{"compound": "In2Ga2Al2N3AsP2", "space_group": "P1", "method": "DFT-HSE06", "remark": "doubtful: it includes the strain energy of another functional's geometry", "energy of mixing ΔE_mix (reference states: Ga4Al2N3AsP2 and In4Al2N3AsP2, both in space group R3) [meV/atom]": -57.56}